First-principles data

At the DD-PBE0 on HSE06 geometries level, a Cl-for-O substitution next to an Y-for-Al substitution in alpha-Al2O3 (charge +2, spin 1/2, about C1 symmetry) shows a total spin population on the Al atoms of -0.02 electrons, a total spin population on the Cl atoms of 0.00 electrons, a total spin population on the O atoms of 1.01 electrons and a total spin population on the Y atoms of 0.01 electrons.